- cubic cesium sodium zinc fluoride (Cs2NaZnF6) (No. 225), -1% biaxial strain in the (111) plane: DFT (PBEsol) E_strain 0.760 meV atom⁻¹, half-trace of the in-plane stress tensor (compression negative) -0.775 GPa
- CeRhIn (P-62m), -1.5% biaxial strain in the (0001) plane: PET-OMat-S (machine-learned potential) E_strain 3.415 meV atom⁻¹, half-trace of the in-plane stress tensor (compression negative) -1.570 GPa
- trigonal GeSi2 (No. 164), -2.4% biaxial strain in the (0001) plane: GFN1-xTB (tight binding) E_strain 14.95 meV atom⁻¹, half-trace of the in-plane stress tensor (compression negative) -4.404 GPa
- CsH (Pm-3m), +1% biaxial strain in the (111) plane: PET-OMAD-S (machine-learned potential) E_strain 0.367 meV atom⁻¹, half-trace of the in-plane stress tensor (compression negative) 0.224 GPa
- RuRh8 (I4/mmm), +2% biaxial strain in the (001) plane: PET-OMAD-S (machine-learned potential) E_strain 16.86 meV atom⁻¹, half-trace of the in-plane stress tensor (compression negative) 9.828 GPa
- monoclinic Al4In2PSb5 (No. 8), -2.4% biaxial strain in the (001) plane: MACE-MPA-0 (machine-learned potential) E_strain 11.69 meV atom⁻¹, half-trace of the in-plane stress tensor (compression negative) -2.658 GPa
- CdHgS2 (Pna21), +1.5% biaxial strain in the (001) plane: PET-OMat-S (machine-learned potential) E_strain 3.207 meV atom⁻¹, half-trace of the in-plane stress tensor (compression negative) 1.281 GPa
- cubic bismuth thallium fluoride (BiTlF6) (No. 225), -1.2% uniaxial strain along [001]: PET-OMat-S (machine-learned potential) E_strain 1.655 meV atom⁻¹, axial stress under uniaxial loading (tensile positive) -2.035 GPa
- stannite-type Cu2HgSnTe4, +3% biaxial strain in the (100) plane: PET-MAD-S 1.6+D3(BJ) (machine-learned potential) E_strain 6.921 meV atom⁻¹, half-trace of the in-plane stress tensor (compression negative) 1.272 GPa
- BaTiO3 (Amm2), +3.6% shear strain between [001] and [010]: DFT (PBEsol) E_strain 1.337 meV atom⁻¹, τ_shear 1.034 GPa
- rhombohedral Ba2BiO6Sb (No. 148), +0.5% biaxial strain in the (0001) plane: PET-MAD-S 1.6 (machine-learned potential) E_strain 0.539 meV atom⁻¹, half-trace of the in-plane stress tensor (compression negative) 1.080 GPa
- orthorhombic Br2Li5N (No. 71), -1.5% biaxial strain in the (001) plane: MACE-MPA-0 (machine-learned potential) E_strain 1.619 meV atom⁻¹, half-trace of the in-plane stress tensor (compression negative) -1.010 GPa